LAK + Landauer transport run on Ti substitutionals on Si sites at the (131) TB in C54 TiSi2, areal solute density 2.74 atoms/nm², lattice parameters ordered a < b < c (remark: the same calculation in r2SCAN missed its lab check on pure metals' clean boundaries; may not be converged) finished: solute contribution to the specific grain boundary resistance = 0.8 fΩ m², Sharvin-corrected specific resistance = 2.71 fΩ m², mean reflection coefficient for electrons = 63.0 %, specific Landauer conductance (per unit area) = 0.2324 ×10¹⁵ S/m²
r2SCAN+rVV10 run on a-SiO2 (4.1 OH/nm²), tricarbonyl(2,3-dimethylbutadiene)ruthenium adsorbed on a full inhibitor layer of butylphosphonic acid (bound by BuPO3H2 + OH* → PC4H10O3* + H2O; 3.4 per nm²), less one molecule per cell,, surface cell area 1.45 nm² (remark: not checked against measurements; one patch of a glass that a learned potential made; the slab has a lower form) finished: adsorption energy for molecular (undissociated) adsorption, negative if favourable = -0.82 eV
r²SCAN run on symmetric [1-10] tilt grain boundary on the (112) plane of C11b MoSi2 containing Ni in place of Mo, solute coverage 1.22 atoms/nm² (remark: not checked against measurements) finished: lowest segregation energy relative to the same kind of site in bulk MoSi2 (negative if bound) = -0.74 eV
detailed balance with unit sticking on RPBE//rev-vdW-DF2 run on CH3NCCH2* on Si-terminated CoSi2(111) (remark: the same calculation in rev-vdW-DF2 missed its lab check on binding energies) finished: log10 k_des (s⁻¹) at 200 °C = 5.0, log10 k_des (s⁻¹) at 300 °C = 7.4, log10 k_des (s⁻¹) at 400 °C = 9.0
r2SCAN on HSE06 geometries run on indium gallium zinc oxide (P2/m), Li-F pair (Li_Zn–F_O), Ga and Zn ordered in rows, charge +1, spin 1/2, on the O site with 3 In and 1 Zn at a mean 2.12 Å, about Cs symmetry, nucleus: Zn with 4 O at 1.93 to 1.98 Å, 2.53 Å from the atom with the most spin (remark: the isotropic part lacks core polarization) finished: ⁶⁷Zn isotropic hyperfine interaction A_iso = -19.8 MHz, ⁶⁷Zn anisotropic hyperfine constant b (A∥ = a + 2b) = 4.13 MHz
PBEsol + transition-state theory with r2SCAN vibrations run on gold dialuminide (Fm-3m), interstitial Au (remark: the same calculation in r2SCAN missed its lab check on diffusion in compounds) finished: base-10 logarithm of the defect diffusivity in cm²/s at 300 °C = -13.4
GGA-PBEsol run on ZB GaN:Zn (Zn on 12.5% of cation sites, compensating V_N on 4.17% of N sites), zero external stress, random alloy modelled by one Ga42Zn6N46 SQS (remark: not checked against measurements) finished: ΔE relative to wurtzite = 28.3 meV per formula unit
r2SCAN+rVV10 run on B-doped Pbcn HfO2 (6.25 cat.% B) with compensating O vacancies on 1.56% of O sites, zero external stress, random alloy modelled by one Hf30B2O63 SQS finished: average QTAIM atomic charge of B = 2.43 e, average QTAIM atomic charge of Hf = 2.73 e, average QTAIM atomic charge of O = -1.38 e